First-principles data

Formula  Case  Method  Remark  Result
N2(a) → 2 N(a) over Ru(0001) predosed with F to 11.8 atoms/nm²  cell cross-section 1.02 nm^2  r2SCAN+rVV10//rev-vdW-DF2  not checked against measurements  reaction energy (each species adsorbed separately) 0.24 eV
amorphous Si3N4, surface groups: 4.3 NH2/nm² + 4.3 NH/nm²  reaction Mo(CO)6 → MoC6O6(NH2)* (in which the surface's Si-N bond parts, with what it took from the surface in brackets) at a full inhibitor layer of HCOOH (bound by HCOOH + NH2* → CHO2* + NH3; 4.3 per nm²), less one molecule per cell,, simulation cell cross-section 1.16 nm²  ωB97M-V//r2SCAN+rVV10  not checked against measurements; its edge-sharing tetrahedra may be unusually reactive; one patch of a glass that a learned potential made; the slab has a lower form  reaction energy (from the separated reactants to the adsorbed products) -0.61 eV
reaction AlH(dmap)* → Al(dmap)* + H* on Al/Ni-terminated NiAl(110)  dmap: 1-dimethylamino-2-propoxide  RPBE//rev-vdW-DF2  this method puts whole depositions too far uphill  reaction energy (each species adsorbed separately) -0.28 eV
the reaction CO* → C* + O* on N/Ti-terminated TiN(100)  -  r2SCAN+rVV10//rev-vdW-DF2  not checked against measurements  reaction energy (each species adsorbed separately) 0.40 eV